Simulation summary

Ba1 Na2 Si1 Te4 (I-42m, no. 121) / HISS / calculated band gap: 2.02 eV
Ge2 O8 Si1 Sn1 (C2/m, no. 12) / M05-2X / calculated band gap: 7.99 eV
lutetium yttrium oxide (Lu3YO6) (P3m1, no. 156) / DFT (r2SCAN) / calculated band gap: 4.68 eV
wurtz-stannite MgCu2SiSe4 / optB88-vdW / calculated band gap: 0.77 eV
Ag1 Ba1 F1 Se1 (P4/nmm, no. 129) / DFT (PBEsol) / calculated band gap: 1.27 eV
Mg-Hf-Rh compound MgHf2Rh (P4mm, no. 99), 6 GPa / optB86b-vdW / calculated band gap: 0.00 eV
Cs2YbCl4 (I4/mmm), at 3 GPa / hybrid DFT (HSE06) / calculated band gap: 2.98 eV
Ge1 Si4 Sn1 (P3m1, no. 156), uniaxial strain ∥ [0001]: -1.6% / SCAN+rVV10 / calculated band gap: 0.00 eV
mercury zinc cadmium telluride (HgZnCd2Te4) (Pmm2, no. 25) / r²SCAN-L / calculated band gap: 0.63 eV
strontium hafnate (Cmcm, no. 63), -1.5% (001) biaxial strain / revTPSS / calculated band gap: 3.13 eV; vs experiment: unstrained SrHfO3 (cubic perovskite, Pm-3m): band gap = 6.1 eV
Fe3 Hf1 Ru3 Si3 Zr2 (Imm2, no. 44) / AM05 / calculated band gap: 0.25 eV
lithium silver gallium sulfide (LiAgGa2S4) (I-42m, no. 121) / GW (G₀W₀@r²SCAN) / calculated band gap: 2.92 eV
LiNbO3-type MgTiO3 (R3c) / evGW0@r²SCAN / calculated band gap: 6.06 eV; vs experiment: MgTiO3 (geikielite, R-3): band gap = 3.7 eV
MgInZn2 (Cmmm) / BEEF-vdW (remark: doubtful: it relaxed to a cell whose proportions differ from the given one's by over 8%) / calculated band gap: 0.00 eV
RbLi2AsBr6 (R-3) / hybrid DFT (HSE06) / calculated band gap: 3.93 eV
sodium magnesium mercury fluoride (Na2MgHgF6) (R3, no. 146), uniaxial strain ∥ [1-100]: +0.5% / evGW0@r²SCAN / calculated band gap: 7.09 eV
potassium sodium chloride (K3NaCl4) (Cmmm, no. 65) / hybrid DFT (HSE06) / calculated band gap: 6.39 eV
Ge1 Si1 (Imm2, no. 44), -1.6% (001) biaxial strain / GFN1-xTB (tight binding) / calculated band gap: 0.00 eV; vs experiment: Si0.5Ge0.5 (alloy, amorphous): optical gap = 1.43 eV (film, hydrogenated a-Si,Ge:H, about 50 at.% Ge, magnetron sputtered, Tauc plot)
Cd1 S2 Se1 Te1 Zn3 (Cm, no. 8) / r²SCANh / calculated band gap: 1.37 eV
Cd2Ge2AsP3 (C2), +2% uniaxial strain along [100] / hybrid DFT (HSE06) / calculated band gap: 1.30 eV
Al1 Cl2 F2 K1 (P4/mmm, no. 123) / hybrid DFT (HSE06) / calculated band gap: 6.72 eV
Cl1 Cs4 I4 Tl1 (I4, no. 79), uniaxial strain ∥ [100]: +1.6% / DFT (PBEsol) / calculated band gap: 3.73 eV
vacancy-ordered double perovskite rubidium hexabromotitanate(IV) / r²SCAN+D3(BJ) / calculated band gap: 1.72 eV
zincblende gallium nitride, +1% (110) biaxial strain / hybrid DFT (HSE06) / calculated band gap: 2.83 eV; vs experiment: unstrained GaN (zincblende, F-43m): band gap = 3.3 eV (0 K)
S1 Se3 V8 (I4mm, no. 107) / rVV10 / calculated band gap: 0.00 eV
Mn-Ni compound MnNi5 (Cmmm, no. 65) / PBEsol+DMFT / calculated band gap: 0.00 eV
Hf3 S1 Se1 Te4 (P3m1, no. 156) / HISS / calculated band gap: 0.00 eV
As3 B1 Ga2 (I-4m2, no. 119) / HSE12 / calculated band gap: 1.59 eV
hafnium zirconium platinum selenide (HfZrPtSe6) (P3m1, no. 156), -1% (0001) biaxial strain / rVV10 / calculated band gap: 0.00 eV
GaInAs2 (R-3m) / hybrid DFT (HSE06) / calculated band gap: 0.00 eV; vs experiment: Ga0.5In0.5As (alloy, F-43m): band gap = 0.72 eV (polycrystal, 300 K, direct, n = 5e16 to 2.5e18 cm-3, photoconductivity)
Au2 Na4 P1 Sb1 (Amm2, no. 38) / hybrid DFT (HSE06) / calculated band gap: 0.73 eV
yttrium scandium aluminum nitride (YScAl2N4) (C2/m, no. 12), +3% (001) biaxial strain / DFT (LDA) / calculated band gap: 0.66 eV